| compound | space group | method | result |
|---|---|---|---|
| CuNiCa2 | R3m | MACE-MPA-0 (machine-learned potential) | elastic constant C44 7.53 GPa; Poisson's ratio (Hill average) 0.283; longitudinal speed of sound in a polycrystal 3.575 km/s; transverse speed of sound in a polycrystal 1.965 km/s; elastic Debye temperature 218.9 K |
| GaNiFe2 | P4/mmm | PET-OMat-S (machine-learned potential) | elastic constant C44 92.41 GPa; Poisson's ratio (Hill average) 0.327 |
| AlLiRb2F6 | P-3m1 | SevenNet-l3i5 (machine-learned potential) | elastic constant C44 1.08 GPa; Poisson's ratio (Hill average) 0.350 |
| CuPdHf | I4mm | PET-OMat-S (machine-learned potential) | elastic constant C44 60.26 GPa; Poisson's ratio (Hill average) 0.328 |
| TiRb2KCl6 | R-3 | PET-OMat-S (machine-learned potential) | elastic constant C44 3.03 GPa; highest zone-centre vibration of the computed cell 277.3 cm⁻¹; energy of mixing from K3TiCl6 and Rb3TiCl6 in the R-3 structure -8.406 meV/atom; Poisson's ratio (Hill average) 0.409; longitudinal speed of sound in a polycrystal 2.818 km/s; transverse speed of sound in a polycrystal 1.103 km/s |
| Sc2HfB6 | P6/mmm | MACE-MPA-0 (machine-learned potential) | elastic constant C44 189.0 GPa; Poisson's ratio (Hill average) 0.165; longitudinal speed of sound in a polycrystal 8.835 km/s; transverse speed of sound in a polycrystal 5.599 km/s; elastic Debye temperature 851.4 K |
| RhGa4Al | I4/mcm | PET-OMat-S (machine-learned potential) | elastic constant C44 28.25 GPa; highest zone-centre vibration of the computed cell 398.0 cm⁻¹; Poisson's ratio (Hill average) 0.280; longitudinal speed of sound in a polycrystal 4.755 km/s; transverse speed of sound in a polycrystal 2.629 km/s; elastic Debye temperature 339.1 K |
| TaNb2VN4 | P3m1 | MACE-MPA-0 (machine-learned potential) | elastic constant C44 76.20 GPa; Poisson's ratio (Hill average) 0.325; longitudinal speed of sound in a polycrystal 7.286 km/s; transverse speed of sound in a polycrystal 3.711 km/s; elastic Debye temperature 566.5 K |
| Na3MoO3F3 | R3 | GGA-PBEsol | elastic constant C44 25.22 GPa; Poisson's ratio (Hill average) 0.279; longitudinal speed of sound in a polycrystal 4.847 km/s; transverse speed of sound in a polycrystal 2.684 km/s; elastic Debye temperature 375.3 K |
| Al2PdMn | P4/mmm | PET-OMat-S (machine-learned potential) | elastic constant C44 93.86 GPa; Poisson's ratio (Hill average) 0.323; longitudinal speed of sound in a polycrystal 5.844 km/s; transverse speed of sound in a polycrystal 2.991 km/s; elastic Debye temperature 415.2 K |
| ZnAu2Ni | P4mm | PET-OMat-S (machine-learned potential) | elastic constant C44 47.22 GPa; Poisson's ratio (Hill average) 0.418; longitudinal speed of sound in a polycrystal 3.411 km/s; transverse speed of sound in a polycrystal 1.282 km/s; elastic Debye temperature 175.3 K |
| Ir2LaGeP | P4/nmm | PET-OMat-S (machine-learned potential) | elastic constant C44 84.30 GPa; Poisson's ratio (Hill average) 0.322; longitudinal speed of sound in a polycrystal 4.634 km/s; transverse speed of sound in a polycrystal 2.375 km/s; elastic Debye temperature 302.9 K |
| AlGa4P3As2 | R3m | MACE-MPA-0 (machine-learned potential) | elastic constant C44 36.63 GPa; Poisson's ratio (Hill average) 0.281; Vickers hardness (empirical estimate) 6.184 GPa; longitudinal speed of sound in a polycrystal 5.680 km/s; transverse speed of sound in a polycrystal 3.137 km/s; elastic Debye temperature 372.0 K |
| Zn3Mg2SSe4 | R3m | PET-OMat-S (machine-learned potential) | elastic constant C44 17.45 GPa; Poisson's ratio (Hill average) 0.316; longitudinal speed of sound in a polycrystal 4.463 km/s; transverse speed of sound in a polycrystal 2.313 km/s; elastic Debye temperature 266.5 K |
| Al5Rh4Ti | P4/mmm | PET-OMAD-S (machine-learned potential) | elastic constant C44 109.9 GPa; Poisson's ratio (Hill average) 0.266; longitudinal speed of sound in a polycrystal 6.294 km/s; transverse speed of sound in a polycrystal 3.553 km/s; elastic Debye temperature 491.8 K |
| LuCsTe2 | P63/mmc | PET-OMat-S (machine-learned potential) | elastic constant C44 16.58 GPa; Poisson's ratio (Hill average) 0.255; longitudinal speed of sound in a polycrystal 2.837 km/s; transverse speed of sound in a polycrystal 1.627 km/s; elastic Debye temperature 158.9 K |